Simulation summary

1. Bi$_{2}$NaO$_{6}$Sc (space group R3), +3% (0001) biaxial strain: DFT-PBEsol total energy per atom referenced to zero strain 16.37 meV/atom, mean in-plane stress σ$_{∥}$ (positive = tensile) 6.168 GPa
2. AgBaSbSn (space group Cmcm), lattice fixed to that of BaCuSnSb: DFT (LDA) average DOS within approximately ±0.2 eV of the Fermi level 0.359 states/eV per atom